DFT results

| Compound | Symmetry | Method | Result |
|---|---|---|---|
| TiPt12Sn3 | P4/mmm, no. 123 | r²SCAN | unscreened Drude plasma frequency ħω_p 2.06 eV; minimum unscreened plasma energy over polarizations 1.85 eV; lowest plasmon frequency 22.87 eV; total solar absorptance of an opaque surface 41 %; visible light transmission (VLT) through a 10 nm film 11 %; width of the hyperbolic region 0.00 eV |
| CoGa2O4 | Imma | r2SCAN+U | cell volume per atom 10.3 Å³/atom |
| CsNaNpBr6 | P-31c, no. 163 | r2SCAN+U | cell volume per atom 43.1 Å³/atom |
| MgTaRuRh | F-43m, no. 216 | r²SCAN | tantalum 5d occupation number per atom 3.8; DOS-weighted average of E − EF over occupied Ta 5d states -3.40 eV; ruthenium 4d occupation number per atom 7.6; DOS-weighted average of E − EF over occupied Ru 4d states -2.77 eV; rhodium 4d occupation number per atom 8.4; DOS-weighted average of E − EF over occupied Rh 4d states -3.52 eV |